Calculated properties

## monoclinic ordered Ta₀.₂₅Nb₀.₇₅As₀.₂₅P₀.₇₅ (No. 8), +1% isotropic strain within the (001) plane
vdW-DF results
remark: doubtful
density of states within about 0.2 eV of the Fermi level: 0.151 states/eV per atom

## orthorhombic FeCoNi₂ (No. 25)
EAM (force field) results
shear modulus (Hill average): 63.63 GPa
Young's modulus (Hill average): 168.6 GPa
Poisson's ratio (Hill average): 0.325
longitudinal speed of sound in a polycrystal: 5.324 km/s
transverse speed of sound in a polycrystal: 2.713 km/s
elastic Debye temperature: 405.2 K